Calculated properties

compound	symmetry	method	result	experiment
CaYAuTe3	P21/m	r²SCAN+rVV10	single-crystal elastic constant C46 1.6 GPa	-
SrCaNi	P2$_{1}$/m, monoclinic	r²SCAN+rVV10	formation energy per atom -0.02 eV atom⁻¹	-
Y$_{4}$Bi$_{2}$PSe	P2/m, monoclinic	r²SCAN+rVV10	real permittivity ε′ at 633 nm 7.7; ε$_{2}$ at 633 nm 8.0	-
SrBeI$_{4}$	P2$_{1}$/m, monoclinic	r²SCAN+rVV10	calculated SOC-corrected minimum direct gap 4.01 eV	-
NaPaI$_{4}$	C2/m, monoclinic	r²SCAN+rVV10	mean atomic volume 39.5 Å³ per atom	-
NaCeSn	P6$_{3}$/mmc, hexagonal	r2SCAN meta-GGA	NN Ce–Sn separation 3.21 Å; shortest Na–Na distance 3.32 Å	-
La$_{4}$IrSe$_{3}$	Cmmm, orthorhombic	r²SCAN+rVV10	absorption cross section per unit volume of a small sphere in water from 400 to 700 nm 9.1 μm²/μm³; absorption cross section per unit volume of a small sphere in water from 700 to 1350 nm 12 μm²/μm³	-
C$_{13}$H$_{20}$Br$_{2}$N$_{4}$Ni	P$\bar{1}$, triclinic	r²SCAN+rVV10	mean atomic volume 9.7 Å³ per atom	-
NiAu$_{2}$(CN)$_{8}$·8H$_{2}$O	P$\bar{1}$, triclinic	r²SCAN+rVV10	formation energy per atom -0.36 eV atom⁻¹	-
Ba$_{2}$InPuO$_{6}$	P$\bar{1}$, triclinic	r²SCAN shifted to the HSE06 gap	RI (long-wavelength limit) 2.06; high-frequency relative permittivity 4.24; RI at 589 nm 2.12; Δn (long-wavelength limit) 0.008; optical birefringence at 589 nm 0.007; Abbe value 23	-
LaCoRuGa2	I-4m2	r2SCAN meta-GGA	absorption cross section per unit volume of a small sphere in water from 400 to 700 nm 17 μm²/μm³; absorption cross section per unit volume of a small sphere in water from 700 to 1350 nm 5.0 μm²/μm³	-
Rb$_{3}$Pu$_{2}$TiSe$_{6}$	C2/m, monoclinic	r²SCAN+rVV10	absolute local spin moment on Pu including SOC 4.64 Bohr magnetons; absolute local spin moment on Ti including SOC 0.93 Bohr magnetons; total spin mag. moment incl. SO coupling 10.70 μB per formula unit	-
Sc$_{2}$Nb$_{3}$C$_{4}$	C2/m, monoclinic	r2SCAN meta-GGA	single-crystal elastic constant C44 126 GPa; single-crystal elastic constant C55 126 GPa; single-crystal elastic constant C66 155 GPa; single-crystal elastic constant C15 -3.5 GPa; single-crystal elastic constant C25 -7.8 GPa; single-crystal elastic constant C35 12.8 GPa	-
MnNi$_{2}$Pt$_{6}$	C2/m, monoclinic	r2SCAN meta-GGA	density of electronic states at ε$_{F}$ 0.66 per eV per atom	-
GeTe	Pnma, orthorhombic	r²SCAN+SOC	r2SCAN E$_{g}$ w/ SOC 0.27 eV	GeTe (amorphous): optical gap = 0.7 eV (298 K, Tauc extrapolation, optical absorption)
PaBr$_{2}$Cl$_{2}$	Cmmm, orthorhombic	HSE06 hybrid DFT	calculated min. direct gap 2.77 eV	-